First-principles data

the gas-phase dissociation Rh(MeCp)(cod) → Rh(MeCp) + cod, cod: 1,5-cyclooctadiene; r2SCAN-D4//ωB97X-D3(BJ) (remark: not checked against measurements); BDE at 0 K 3.97 eV
the gas-phase dissociation SnMe3(OiPr) → SnMe3 + OiPr; PBE0-D3(BJ)//ωB97X-D3(BJ) (remark: not checked against measurements); BDE at 0 K 3.39 eV
loss of H2O from GaH2(OH2) to give GaH2 in the gas phase; B2GP-PLYP-D3(BJ)//ωB97X-D3(BJ) (remark: not checked against measurements); BDE at 0 K 0.37 eV
gas-phase dissociation GeHMe2Cl → GeMe2Cl + H; PBE0-D3(BJ)//ωB97X-D3(BJ) (remark: not checked against measurements); BDE at 0 K 3.39 eV